Ba2BiPtO6 in #225; DFT-r2SCAN; mean Bader charge (Ba) 1.60 e; mean Bader charge (Bi) 2.19 e; mean Bader charge (Pt) 1.64 e; mean Bader charge (O) -1.17 e
Ta4W5 in #164; DFT-r2SCAN; mean Bader charge (Ta) 0.70 e; mean Bader charge (W) -0.56 e
CuTaTe3 in #62; r2SCAN+rVV10; mean Bader charge (Cu) 0.10 e; mean Bader charge (Ta) 1.42 e; mean Bader charge (Te) -0.51 e
Sr2Pd6PTe in #59; DFT-r2SCAN; mean Bader charge (Sr) 1.44 e; mean Bader charge (Pd) -0.42 e; mean Bader charge (P) -0.11 e; mean Bader charge (Te) -0.27 e
CsMgCrF6 in #149; r2SCAN+U; mean Bader charge (Cs) 0.95 e; mean Bader charge (Mg) 1.79 e; mean Bader charge (Cr) 2.05 e; mean Bader charge (F) -0.80 e
BaMg2Sn2 in #139; DFT-r2SCAN; mean Bader charge (Ba) 1.26 e; mean Bader charge (Mg) 1.45 e; mean Bader charge (Sn) -2.08 e
MnNiRhAl in #216; DFT-r2SCAN; mean Bader charge (Mn) 0.72 e; mean Bader charge (Ni) -0.73 e; mean Bader charge (Rh) -1.84 e; mean Bader charge (Al) 1.85 e
RhCu5Au6 in Immm; DFT-r2SCAN; mean Bader charge (Rh) 0.00 e; mean Bader charge (Cu) 0.38 e; mean Bader charge (Au) -0.31 e
AuGaSe2 in #121; r2SCAN+rVV10; mean Bader charge (Au) -0.06 e; mean Bader charge (Ga) 1.04 e; mean Bader charge (Se) -0.49 e
SrNb4O11 in #182; DFT-r2SCAN; mean Bader charge (Sr) 1.67 e; mean Bader charge (Nb) 2.91 e; mean Bader charge (O) -1.21 e
BaSr2In2Sb4 in #12; r2SCAN+rVV10; mean Bader charge (Ba) 1.25 e; mean Bader charge (Sr) 1.44 e; mean Bader charge (In) 0.30 e; mean Bader charge (Sb) -1.18 e
strontium nitride hydride (Sr2NH) in #227; DFT-r2SCAN; mean Bader charge (Sr) 1.39 e; mean Bader charge (N) -1.99 e; mean Bader charge (H) -0.80 e